First-principles data

We ran DFT (r2SCAN) on cubic Ni3Al (space group #225) and found that its average Fermi velocity is 3.060 10⁵ m/s.
We ran DFT-PBEsol on orthorhombic Tl2OsCl3Br3 (space group #42) (+3.6% (001) biaxial strain, out-of-plane dimension fixed) and found that its net magnetization is 0.2 μB per atom.
When chalcopyrite MgSiP2 (space group I-42d) is calculated with DFT-PBE, the unit-cell parameter a is 5.746 Å, the c is 10.25 Å, the theoretical density is 2.244 g/cm3 and the avg. NN distance r_NN is 2.338 Å. When it is measured, a = 5.72, c = 10.12 Å (chalcopyrite, 298 K) and the density is 2.296 g/cm³ (chalcopyrite, X-ray).
When Al5P3As2 (space group I-4m2) is calculated with revPBE, the V/N is 22 Å³ per atom.
We ran DFT-PBEsol on tetragonal Sr3Rh2S7 (space group #139) and found that its V/N is 21 Å³ per atom.
When MoAsI (space group Pnma) (at 2 GPa) is calculated with DFT (LDA), the calculated band gap is 0.0 eV.
When perovskite SrSnO3 (space group #62) is calculated with MACE-MPA-0 (machine-learned potential), the E_f is -2.4 eV per atom.
When trigonal Cu2InAlSe4 (space group #164) (uniaxial strain ∥ [11-20]: +2.25%) is calculated with GLLB-SC, the hole effective mass (harmonic mean over directions) is 0.654 m₀.